DFT results

Fm-3m Au(111) on P63/mmc Ru2B3(10-11) was studied in r2SCAN+rVV10, where its work of interfacial separation equals 3.16 J/m^2, its shortest interatomic distance across the interface equals 2.15 Å and its work function of the film minus that of the substrate equals -0.246 eV.

Within HSE06 + SOC, In0.3125Ga0.6875N/GaN on ZnO(10−10) is found to have a CBO (second layer − the first layer) of 0.670 eV, a theoretical Eg(first layer) of 2.12 eV and a theoretical Eg(second layer) of 3.05 eV.

Within r2SCAN+rVV10 with HSE06 band edges, tetragonal TiSb2 (101) on top of monoclinic Bi2O3 (010) (remark: this method failed a lab check: a barrier's change between two metals on one substrate) is found to have an electron injection barrier of 0.536 eV and a hole injection barrier of 2.52 eV.

Within r2SCAN+rVV10 with HSE06 band edges, the tetragonal PbTiO3 (100)/orthorhombic CaSnO3 (010) interface is found to have a VBO (film − the substrate) of 1.46 eV and a CBO (film − the substrate) of 0.112 eV.

the rhombohedral RbHoO2 (10-11)/cubic CaO (100) interface was studied in r2SCAN+rVV10 with HSE06 band edges (remark: 4f levels left out), where its VBO (film − the substrate) equals -0.894 eV and its CBO (film − the substrate) equals -1.14 eV.

Ti4N5 [I4/m, No. 87] was studied in DFT (r2SCAN), where its average volume per atom equals 10.2 Å3/atom.

P-4m2 AlInP2(100) [zincblende (110)] on Cc Cu2GeSe3(010) was studied in r2SCAN+rVV10 with HSE06 band edges, where its VBO (film − the substrate) equals -0.789 eV and its CBO (film − the substrate) equals 0.915 eV.

In0.125Ga0.875As/Al0.625Ga0.375As0.8125P0.1875 on GaAs(001) was studied in HSE06 + SOC, where its CBO (second layer − the first layer) equals 0.357 eV, its VBO (first layer − the second layer) equals 0.476 eV, its theoretical Eg(first layer) equals 1.09 eV and its theoretical Eg(second layer) equals 1.92 eV.